[optB88-vdW//r2SCAN+rVV10] clean ruthenium (0001) surface, reaction C5HF6O2* + H2 → Hhfac + H* at a full inhibitor layer of hexafluoroacetylacetone (enol) (bound by Hhfac → C5HO2F6* + ½ H2; 2.5 per nm²), slab cell with a surface area of 1.57 nm² (remark: r2SCAN+rVV10 missed its lab check on layers' densities and losses; the adsorbed molecule has a nearly broken bond): activation barrier (from the adsorbed state) = 0.48 eV
[HSE06-D3(BJ)//r2SCAN+rVV10] non-crystalline Si3N4 with 4.3 surface NH2 and 4.3 surface NH per square nanometer, reaction RuO4 → RuO4* (in which the surface's Si-N bond parts) at a full inhibitor layer of butanoic acid (bound by nPrCOOH + NH2* → C4H7O2* + NH3; 4.3 per nm²), less one molecule per cell,, slab cell with a surface area of 1.16 nm² (remark: not checked against measurements; from a constrained structure, not a true saddle; its edge-sharing tetrahedra may be unusually reactive; its electronic state is in doubt; one patch of a glass that a learned potential made; other bonds change too; the slab has a lower form): activation barrier (from the adsorbed state) = 3.39 eV
[HSE06-D3(BJ)//r2SCAN+rVV10] clean 2×1 surface of pseudomorphic Si0.75Ge0.25(001) with the Si in-plane lattice parameter (in-plane strain −1.0%), reaction Ge (adatom) + Si (top layer) → Ge (top layer) + Si (adatom) (an adatom's exchange into the top layer), lateral cell area of 2.36 nm² (remark: not checked against measurements; a spin crossing wasn't calculated; one random arrangement of the alloy): activation barrier = 1.37 eV, reverse barrier = 1.10 eV
[HSE06-D3(BJ)//r2SCAN+rVV10 with a CCSD(T) cluster correction] H/Si(110) at a coverage of one H on every top-layer Si atom, etch step (*Si)(*SiH)2SiH + NH3(g) → (*Si)(*SiH)SiH(NH2) + *SiH2 (NH3 breaking the Si-Si chain bond), 1.25 nm² slab model (remark: r2SCAN+rVV10 missed its lab check on barriers): activation barrier (from the adsorbed state) = 1.99 eV, transition-state energy (relative to the separated reactants) = 1.84 eV, reverse barrier = 1.25 eV, overall barrier (largest rise from any state to a later one) = 1.99 eV